{"compound": "B19 PdTi", "method": "PBEsol", "lowest zone-centre optic mode frequency (negative when imaginary) [cm^-1]": 78.42}
{"compound": "Sr2GeO4", "space_group": "I4/mmm", "system": "+2% biaxial strain in the (001) plane", "method": "r2SCAN", "lowest zone-centre optic mode frequency (negative when imaginary) [cm^-1]": 123.2, "mean high-frequency relative permittivity": 3.754, "directionally averaged long-wavelength refractive index": 1.938, "birefringence Δn (ne − no)": -0.014}
{"compound": "Cd₄ZnS₂Se₃", "space_group": "R3m", "system": "-1% (0001) biaxial strain", "method": "Stillinger-Weber (force field)", "lowest zone-centre optic mode frequency (negative when imaginary) [cm^-1]": 43.92}
{"compound": "Cs₂AgAlCl₆ (cesium silver aluminum chloride)", "space_group": "Fm3̄m", "system": "in the Cs₂KAlCl₆ lattice", "method": "PBEsol", "lowest zone-centre optic mode frequency (negative when imaginary) [cm^-1]": -29.74, "mean high-frequency relative permittivity": 3.283, "directionally averaged long-wavelength refractive index": 1.812, "birefringence Δn (ne − no)": 0.000}
{"compound": "KLaBaF6", "space_group": "P3", "method": "PET-MAD-S 1.6 (machine-learned potential)", "remark": "doubtful", "lowest zone-centre optic mode frequency (negative when imaginary) [cm^-1]": 33.75}
{"compound": "CuIn", "space_group": "P6/mmm", "method": "PBEsol", "lowest zone-centre optic mode frequency (negative when imaginary) [cm^-1]": 56.61, "300 K lattice-scattering resistivity in the basal plane [uOhm cm]": 9.608, "ρph(300 K) along c [uOhm cm]": 7.361, "electron-phonon coupling constant λ": 0.331, "conduction-electron mean free path at 300 K [nm]": 13.54}
{"compound": "Sc₂VAlN (scandium vanadium aluminum nitride)", "space_group": "P4/mmm", "method": "PBEsol", "lowest zone-centre optic mode frequency (negative when imaginary) [cm^-1]": 165.0}
{"compound": "InGa₄P₅ (indium gallium phosphide)", "space_group": "R3m", "system": "+2% axial strain along [0001] at fixed cross-section", "method": "r2SCAN", "lowest zone-centre optic mode frequency (negative when imaginary) [cm^-1]": 50.74, "mean high-frequency relative permittivity": 9.678, "directionally averaged long-wavelength refractive index": 3.111}
{"compound": "Au₂GaSb (gold gallium antimonide)", "space_group": "R3̄m", "method": "PBEsol", "lowest zone-centre optic mode frequency (negative when imaginary) [cm^-1]": 73.82}
{"compound": "3R-AlCuO₂", "method": "SevenNet-0 (machine-learned potential)", "lowest zone-centre optic mode frequency (negative when imaginary) [cm^-1]": 138.8}
{"compound": "Zn₂Cd₃Se₃STe", "space_group": "Cm", "system": "+2% axial strain along [010] at fixed cross-section", "method": "Stillinger-Weber (force field)", "lowest zone-centre optic mode frequency (negative when imaginary) [cm^-1]": 60.06}
{"compound": "K₂CuCl (potassium copper chloride)", "space_group": "Cmcm", "method": "r2SCAN", "lowest zone-centre optic mode frequency (negative when imaginary) [cm^-1]": 30.08}